Computed values

The reaction Nb-O + CH3OH → Nb-OCH3 + H-O of one molecule with one Nb-O bond in amorphous Nb2O5 (at one 2.05 Å bond picked for a low transition state, with the attacked Nb bonded to 6 O, and the leaving O to 2 Nb at an angle of 135° to the bond, before the molecule comes) was studied in r²SCAN+rVV10 (remark: a learned potential made the glass), where its attacked-Nb Bader charge equals 2.85 e and its QTAIM charge of the leaving O atom equals -1.08 e.